Calculated properties

At the DFT (r2SCAN) level, rhombohedral SnGeS2 in #160 shows a calculated E_gap of 0.92 eV.
At the strained cells' levels (r²SCAN, without spin-orbit coupling) level, trigonal Mg6As3P in #164 (temperature: 900, bands: hse06, carriers: electrons, doping: 19) shows an electron DP constant of 2.3 eV.
According to r²SCAN+rVV10, ZnIn2SnN4 in Pmn21 (temperature: 300, grain: 20) has a c-axis lattice thermal conductivity at 300 K from the Boltzmann transport equation with r2SCAN of 50.20 W/mK.
According to DFT (r2SCAN), K6O in I4/mmm has a mean atomic volume of 54.3 A^3/atom.